| compound | space group | system | method | result |
|---|---|---|---|---|
| Li3CuCl4 | R3m | neutral Cl vacancy (site 3 of 4), 32-atom cell | hybrid DFT (HSE06) | computed HOMO-LUMO energy gap ΔEHL 1.056 eV; total magnetic moment per cell 1 Bohr magnetons; maximum atom-resolved spin moment 0.014 Bohr magnetons |
| CaCrF₅ | C2/m | manganese-for-chromium substitution (site 1 of 2), 1 out of 4 | WC | computed HOMO-LUMO energy gap ΔEHL 0.487 eV |